crystal  space group  case  theory  γ_surf [J/m^2]  experimental value
Au₃Cu₂  #139  (110)-oriented surface, 8.0 Å film  GGA-PBEsol  1.39  Cu0.4Au0.6 (alloy): mean surface energy = 0.91 J/m² (1123 K)